With CCSD(T)//ωB97X-D3(BJ), we obtain for gaseous GeMe3(OMe) (name: methoxytrimethylgermane) (remark: not checked against measurements) an ionization energy without geometry relaxation of 9.56 eV and an adiabatic IE of 9.09 eV.
With r²SCAN+rVV10, we obtain for the reaction La-O + CH3OH → La-OCH3 + H-O of one molecule with one La-O bond in La2Si2O7 glass (single reaction site chosen for low ETS and low E_product, 2.16 Å bond, first shell of attacked La: 6 O, of leaving O: 3 La, θ at O = 127° and 138° relative to the bond) (remark: this method missed its lab check on reaction energies; a learned potential made the glass; other bonds change too; the search is unsure in glasses with a metal; the attacked bond doesn't fully break) a ΔG_rxn (25 °C, each gas at 1 bar) of -0.56 eV, a ΔG_rxn (400 °C, each gas at 1 bar) of 0.12 eV and a ΔG_rxn (900 °C, each gas at 1 bar) of 0.99 eV.
With RPBE//r²SCAN+rVV10, we obtain for the reaction Zr(PEt3)* + PEt3(g) → Zr(PEt3)2* at the added Zr atom (originally bonded to 6 F) on (100) surface of β-ZrF4 with one ZrF4 unit added (periodic surface cell, 1.54 nm² in area) (remark: not checked against measurements; a state may be metastable; crowded by its periodic images) an energy change on ligand uptake of -0.43 eV.
Calculations on a free-standing 0.36 nm thick (101) film of Ru2Al3 in I4/mmm (6 atomic layers, both faces Al-terminated and cut 0.58 Å above the next Al layer, 300 K, current along [010]) with PBEsol + non-self-consistent spin-orbit coupling on rescaled r²SCAN geometries (remark: not checked against measurements; partly reconstructed from the ideal cut) yield a width-normalised Sharvin conductance GSh/W of 2.98 G₀/nm, a specific ballistic conductance Gb/A of 0.641 ×10¹⁵ S/m², a (G_bal/A)/(G_bal/A)_bulk of 1.30 and a conductivity normalised by its bulk value at the same constant τ of 0.871.
With r²SCAN+rVV10, we obtain for a Te-on-Se substitution in monoclinic As2Se3 in P21/c, monoclinic (4e Wyckoff site, 2 As neighbours, mean distance 2.45 Å) a QTAIM charge of the Te atom with the defect in the 0 charge state of 0.00 e.
Calculations on the reaction Ni(dmap)2(g) + Al(CH3CH(CH2)CH3)3(g) → NiAl(s) + 2 CH3N(CH3)CH2C(CH3)O(g) + 3 CH3C(CH2)CH3(g) + 5/2 H2(g) (dmap: 1-dimethylamino-2-propoxide) with ωB97M-V with measured sublimation enthalpies and rev-vdW-DF2's formation energy of the solid (remark: this method missed its lab check) yield a ΔH_rxn(298 K) of 1.44 eV.
Calculations on Pbcn-phase HfO2 with Y and V substituting 9.38% and 9.38% of the cations, respectively (cell and ions relaxed to zero stress, single Hf26Y3V3O64 SQS cell) with HSE06 on r²SCAN+rVV10 geometries (remark: not checked against measurements) yield a ΔE_HOMO relative to the polar Pca2_1 phase, aligned at the anions of -0.20 eV and a CBO with respect to the polar Pca21 phase, aligned at the anions of 0.07 eV.
Calculations on GaN (P63mc) with Zr on 2.78% of the Ga sites (1.2×10²¹ cm⁻³) (periodic array of neutral dopants, at the undoped r2SCAN lattice, no spin-orbit coupling) with r²SCAN (remark: the same calculation in HSE06 missed its lab check) yield a free-carrier optical mass for light polarised along c (rigid-band host, equal electron concentration) of 0.429 m0 and an optical effective mass for E ⊥ c (pure host, rigid bands, equal electron count) of 0.482 m0.
With r²SCAN+rVV10, we obtain for a vacuum-separated HfO2 (011) slab containing 8 cation planes and constructed from the non-centrosymmetric orthorhombic structure (space group Pca2_1) (polar c axis, 37 Å² surface cell with 4 H2O adsorbed per face and 1 H⁺ moved from the P+ face to the P− face) (remark: not checked against measurements; the bare film is only metastable; some molecules are loosely bound and turn easily; sensitive to the arrangement of H) an ionisation potential shift relative to the clean slab (measured from the bulk valence band maximum, averaged over the two faces) of 0.35 eV.
With r²SCAN, we obtain for an O atom (bonded to 1 In and 3 Zn; 3.12 Å from the defect) at an O vacancy with one H 3.4 Å away (charge -1; as H on metal; the missing O was bonded to 1 Ga and 2 Zn; the metals nearest to the vacant site are Zn at 1.6 Å, Zn at 1.7 Å, Zn at 2.1 Å, Zn at 2.2 Å and Zn at 3.3 Å) in a-In–Ga–Zn–O with cation ratio In:Ga:Zn = 1:1:4 (remark: such values missed their lab check; a learned potential made the glass; it may ionize in a larger cell; metals trap two of the electrons, and in HSE06 such forms are almost never as stable as charge +1; includes a lasting rearrangement of the glass) a NQCC C_Q for ¹⁷O of -2.58 MHz and a ηQ of 0.83.
With transition-state theory with Eckart tunneling on ωB97M-V//ωB97X-D3(BJ), we obtain for the exchange reaction Al(C2H5)3(g) + SiCl(CH3)3(g) → Al(C2H5)2Cl(g) + Si(CH2CH3)(CH3)3(g) (remark: not checked against measurements) a log10 k at 100 °C (high-pressure limit, k in cm³ molecule⁻¹ s⁻¹) of -27.8, a log10 k at 200 °C (high-pressure limit, k in cm³ molecule⁻¹ s⁻¹) of -25.3, a log10 k at 300 °C (high-pressure limit, k in cm³ molecule⁻¹ s⁻¹) of -23.7 and a log10 k at 400 °C (high-pressure limit, k in cm³ molecule⁻¹ s⁻¹) of -22.5.
With HSE06 ΔSCF on r²SCAN+rVV10 geometries, we obtain for a surface C atom (bonded to H and 3 C; 0.1 Å above the adsorbate-free surface's top heavy atom) beside reacted Hf(NMe2)4 (split into C8H23HfN4 (on C) and H (on C)) on clean diamond(100) in the symmetric-dimer (2×1) structure (at a coverage of 0.99/nm²) (remark: its lab check passed, but had no case like this; other products may be lower) a C 1s binding energy (referenced to the vacuum level of the adsorbate-free surface, calibrated to one measured line) of 290.33 eV and a C 1s BE shift from the substrate signal of -0.67 eV.
With rev-vdW-DF2, we obtain for the reaction Al(CH3CH(CH2)CH3)3* → Al(CH3CH(CH2)CH3)2* + CH3CH(CH2)CH3* on Al/Sc-terminated Al3Sc(111) precovered with 2.5 (Cp) per nm² (slab area 2.03 × 10⁻¹⁴ cm² per cell) (remark: this method missed its lab check on clean surfaces' barriers; the surface itself rearranges; any barrier to entering the layer is left out) an apparent activation barrier, referenced to the gas-phase reactant of -0.21 eV.
With RPBE, we obtain for an individual nickel atom adsorbed on the (110) surface of tantalum under an equibiaxial compressive strain of 1.5% (remark: not checked against measurements) an Ed (hopping, easiest direction) of 0.447 eV.
Calculations on the reaction Zr(MeCp)2(CH3)* → Zr(MeCp)(CH3)* + (MeCp)* on Al-terminated D023-ZrAl3(110) with optB88-vdW//rev-vdW-DF2 (remark: the same calculation in rev-vdW-DF2 missed its lab check; the barrier may be far too high, as the path may not begin at the reactant's lowest pose; an earlier saddle may be higher) yield an activation energy from the adsorbed reactant of 0.96 eV.
With rev-vdW-DF2, we obtain for the surface reaction hfac(ads) + CH3OH(ads) → Hhfac(ads) + CH3O(ads) on Rh(100) (Hhfac: hexafluoroacetylacetone (enol), hfac: hexafluoroacetylacetonate) an O–H distance in the transition state, breaking bond of 1.17 Å, a length of the forming O-H bond in the transition state of 1.26 Å, a ν_imag of the transition state (magnitude, slab frozen) of 527 cm⁻¹, a net charge on the adsorbate at the saddle point (Bader partitioning) of -1.07 e and an E_ZPE(TS) − E_ZPE(IS) of -0.09 eV.
Calculations on Bi on Si's site next to a vacancy of Si in diamond cubic Si in Fd-3m (charge -1, spin 1, about C3v symmetry, nucleus: Si with 4 Si at 2.36 to 2.37 Å, 2.36 Å from the atom with the most spin, mean of 6 alike) with HSE (remark: the isotropic part lacks core polarization) yield an isotropic HFCC of ²⁹Si of -5.27 MHz and an anisotropic part b of the silicon-29 hyperfine interaction (where A∥ = a + 2b) of -1.97 MHz.
With HSE, we obtain for Be on Si's site in 3C-SiC in F-43m (3C polytype, charge -1, spin 1/2, about C3v symmetry, nucleus: C with 3 Si at 1.86 Å, with the most spin) a ¹³C isotropic hyperfine parameter a_iso of 76.4 MHz, a ¹³C anisotropic hyperfine parameter b (A∥ = a + 2b) of 53.2 MHz, a Voronoi spin population of the atom of 0.586 electrons, a s-orbital spin population in the atom's PAW sphere of 0.021 electrons and a PAW-sphere p spin population of the atom of 0.301 electrons.
With rev-vdW-DF2, we obtain for the band of the bend of CH bonded to two C and Cu (the 5th highest in wavenumber of 8 such; one mode per cell) at the reacting site after the step RuCp2 → Ru(C5H5)* + C5H5* on clean (111) surface of copper (computational cell 0.9 nm² in area) (remark: such values missed their lab check in r2SCAN+rVV10; the product may have lower forms) a band position (harmonic approximation) of 822 cm⁻¹.
Calculations on the reaction Hf(N(CH3)2)2(NH2)(Cp)* → Hf(N(CH3)2)2(Cp)* + NH2* on Hf/N-terminated HfN(100) with harmonic transition-state theory on r²SCAN+rVV10//rev-vdW-DF2 (remark: the same calculation in rev-vdW-DF2 missed its lab check on barriers) yield a lg(k_fwd/s⁻¹) at 200 °C of 3.4, a lg(k_fwd/s⁻¹) at 300 °C of 5.1, a lg(k_fwd/s⁻¹) at 400 °C of 6.4 and a log10 of the backward rate constant in site⁻¹ s⁻¹ at 300 °C and unit coverages of 6.8.
Calculations on H interstitial in amorphous In-Sn-Zn-O (In:Sn:Zn = 3:1:2) (charge -1, hydroxyl O bonded to Sn at 2.16 Å and In at 2.35 and 2.36 Å, next O at 1.65 Å from H) with r²SCAN (remark: a learned potential made the glass; this method's wavenumbers just missed their lab check) yield an O-H stretching frequency in the harmonic approximation of 3118 cm⁻¹, an O–H bond distance of 0.992 Å and a q_Bader(H) of 0.61 e.
Calculations on a Zn atom (bonded to 5 O; to 4 O without the defect; 2.45 Å from the defect) at interstitial H (charge -1; as a hydroxyl; nearest metals Zn at 2.4 Å, Zn at 2.4 Å, Zn at 2.7 Å, Zn at 2.9 Å and Ga at 3.3 Å) in amorphous Ga-Zn-O with Ga:Zn = 1:2 with r²SCAN (remark: not checked against measurements; a learned potential made the glass; metals trap two of the electrons, and in HSE06 such forms are almost never as stable as charge +1; includes a lasting rearrangement of the glass; without the cell's charged background, about 0.2 eV higher per unit of positive charge; with the core hole its sign may differ) yield an initial-state Zn 1s core-level shift (CLS) from the mean Zn binding energy in the defect-free film of -0.06 eV and a defect-induced initial-state shift in the Zn 1s binding energy of the same atom of -0.35 eV.
Calculations on the reactant complex of the gas-phase ligand exchange PtH(CH3)2Cp + AlH3 → PtH2(CH3)Cp + AlH2(CH3) (singlet) with PBE0-D3(BJ)//ωB97X-D3(BJ) (remark: not checked against measurements) yield a H_rel (298 K, separated reactants as zero) of -59.4 kJ mol⁻¹.
With rev-vdW-DF2, we obtain for an ordered monolayer of the sulfonic acid C8H18O3S (R-SO3H → RSO3* + H*, R = octyl, H* on a surface anion) on uncoated rutile-phase GeO2(110) (coverage 4.2 molecules nm⁻², 3 per surface cell) (remark: not checked against measurements; sensitive to the slab's thickness; not every molecule is bonded to the surface) an energy of reaction per attached molecule starting from the unfunctionalised substrate and the gas (negative if downhill) of -2.38 eV and an areal reaction energy ΔE/A (uncoated surface and gas as reference, ΔE < 0 favorable) of -10.0 eV/nm².